Computed values

AlBN2 (space group Cm) by PBEsol → mean distance from B to its 4 nearest neighbours 1.651 Å, mean distance from Al to its 4 nearest neighbours 1.838 Å
CsBSe3 (space group #14) by PBE → mean distance from B to its 4 nearest neighbours 2.074 Å
In5B2AlP8 (space group #6) by PBEsol → mean distance from B to its 4 nearest neighbours 2.122 Å